DFT results

In the lab, the (0001) surface of Zn (P63/mmc) shows a surface energy of 0.575 J/m² (hcp, single crystal, (0001) face, cleavage). With revPBE, we obtain for the (0001) hcp Zn surface (#194) (20.9-Å-thick slab) (remark: doubtful: it includes the strain energy of another functional's geometry) a surface formation energy of 0.03 J/m2. Calculations on the (10-11) Cu4Al surface (#166) (4.5-Å-thick slab) with EAM (force field) yield a surface formation energy of 1.36 J/m2. With PET-OMAD-S (machine-learned potential), we obtain for the (11-20) ScTlS2 surface (#194) (7.6-Å-thick slab) a surface formation energy of 0.59 J/m2. Experiment gives ZnTe (F-43m) a surface energy of 0.56 J/m² ((110) face, fracture energy, fracture experiments). Calculations on the (10-10) surface of wurtzite ZnTe (P63mc) (3.8 Å film) with WC (remark: doubtful: it includes the strain energy of another functional's geometry) yield a surface formation energy of 0.33 J/m2. Calculations on the (11-20) surface of MgHgZn2S4 (P3m1) (7.8 Å film) with PET-OMat-S (machine-learned potential) yield a surface formation energy of 0.31 J/m2. Calculations on the (100) NbAs surface (#109) (6.9-Å-thick slab) with PET-OMat-S (machine-learned potential) yield a surface formation energy of 2.14 J/m2. Calculations on the (10-10) ZrTa2C3 surface (#164) (5.5-Å-thick slab) with DFT (PBEsol) yield a surface formation energy of 4.02 J/m2. With PET-OMAD-S (machine-learned potential), we obtain for the (010) Pb3Se2Te surface (#15) (6.6-Å-thick slab) a surface formation energy of 0.53 J/m2.